Computed values

| crystal | symmetry | system | method | remark | result | experiment |
|---|---|---|---|---|---|---|
| YZrCu2In2 | P-6m2, hexagonal | - | optB88-vdW | - | density of states within about 0.2 eV of the Fermi energy 0.837 states/eV per atom | - |
| SrAgAsO4 | Cmcm | on the lattice of CaAgAsO4 | r2SCANh | - | calculated energy gap 2.76 eV | - |
| Mg2Zn3O5 | R3m | - | MACE-MPA-0 (machine-learned potential) | - | bulk modulus B0 124 GPa | - |
| LaSnN | P4/nmm | - | MACE-MPA-0 (machine-learned potential) | - | elastic tensor component C44 19.86 GPa; ν (Hill average) 0.259 | - |
| ZrTi2SnS8 | P2/m, monoclinic | +0.75% biaxial strain in the (001) plane | rVV10 | - | average volume per atom 21.8 Å³ per atom | - |
| MgYCu2 | Fm-3m, cubic | - | PBEsol+SOC | - | calculated energy gap 0.00 eV | - |
| Mg2RuIn | Imm2 | - | PBEsol | - | wavenumber of the lowest-lying optical phonon at the Brillouin zone centre (negative if imaginary) 87.14 cm-1; dimensionless electron–phonon coupling λel-ph 0.402; electron mean free path (EMFP) at 300 K 6.193 nm | - |
| SbBr3 | P-1, triclinic | at 4 GPa | PBEsol+D3(BJ) | without LO-TO splitting | highest optical phonon frequency at Γ 227 cm-1 | - |
| Mg3Zn2Se2Te3 | Imm2, orthorhombic | - | PBEsol | - | average volume per atom 28.4 Å³ per atom | - |
| MgCdZn3S5 | R3m, rhombohedral | - | PET-OMat-S (machine-learned potential) | - | average volume per atom 21.9 Å³ per atom | - |
| Sr2Sn4TeS5 | C2, monoclinic | - | LDA | - | average volume per atom 25.8 Å³ per atom | - |
| TaNb | Cmmm | - | r2SCAN | - | average volume per atom 18.1 Å³ per atom | - |
| ScNi4Al | Cmmm, orthorhombic | - | HSE12s | - | average volume per atom 12.9 Å³ per atom | - |
| wurtzite AlAs | P6_3mc, hexagonal | - | PBEsol | - | wavenumber of the lowest-lying optical phonon at the Brillouin zone centre (negative if imaginary) 67.03 cm-1; average lattice thermal conductivity at 300 K 59.83 W/(m K); phonon thermal conductivity perpendicular to the c-axis at 300 K 59.71 W/(m K); lattice thermal conductivity parallel to c (300 K) 60.08 W/(m K); isotopically pure lattice thermal conductivity κ_pure at 300 K, averaged over x, y and z 59.83 W/(m K) | AlAs (F-43m): thermal conductivity 0.8 W/(cm K), or 80 W/(m K) (300 K); AlAs (zincblende, F-43m): thermal conductivity 0.91 W/(cm K) (300 K), thermal conductivity 0.8 W/(cm K) |
| TaAlPt3 | Cmcm, orthorhombic | - | r2SCAN+SOC | - | density of states within about 0.2 eV of the Fermi energy 0.318 states/eV per atom | - |
| TaSe2 | R-3m, rhombohedral | - | SOGGA | - | density of states within about 0.2 eV of the Fermi energy 0.549 states/eV per atom; average Fermi velocity 4.946 10⁵ m/s | - |